DFT results

r2SCAN+rVV10 gives (NH4)2CuF4·2H2O in C2/c a magnetization M of 0.00 μB/atom.
r2SCAN+rVV10 predicts that Na4Ra3P4 in Immm has a formation energy from the elements of -0.83 eV/atom.
r2SCAN predicts that Zr4ZnO2 in Cmcm has a bulk modulus of 162 GPa.
r2SCAN predicts that MnTi4N5 in I4/mmm has a formation energy from the elements of -1.66 eV/atom.
r2SCAN gives KEuPd4 in F-43m a K 3p orbital occupancy per atom of 5.9, a barycentre of the filled part of the K 3p band referenced to the Fermi energy of -14.31 eV, a Eu 5d orbital occupancy per atom of 1.6, a barycentre of the filled part of the Eu 5d band referenced to the Fermi energy of -2.38 eV, a Eu 4f orbital occupancy per atom of 6.9 and a barycentre of the filled part of the Eu 4f band referenced to the Fermi energy of -0.16 eV.
r2SCAN gives WMoRh4 in C2/m (remark: metallic, and in good metals electrons carry most of the heat) a Pugh's ratio B/G of 2.26, a speed of longitudinal sound waves of 5.93 km s⁻¹, a S-wave velocity V_S of 3.13 km s⁻¹, an average elastic wave velocity v_m of 3.50 km s⁻¹, a T_Debye of 430 K and a minimal lattice thermal conductivity (k_min) of 1.2 W m⁻¹ K⁻¹.
r2SCAN+rVV10 gives AgRuBrCl6 in P1 a cell volume per atom of 28.0 Å3/atom.
r2SCAN gives CaRhGeSi2 in I4mm a free-carrier plasma energy without interband screening of 4.33 eV, a minimum principal-axis bare plasma energy ħω_p,min of 4.25 eV, an energy of the lowest-lying plasmon of 16.86 eV, a quasi-static Q_LSPR (−ε_1/ε_2) at 633 nm of 0.50, a total solar absorptance of an opaque surface of 39 % and a T_lum (film thickness 10 nm) of 34 %.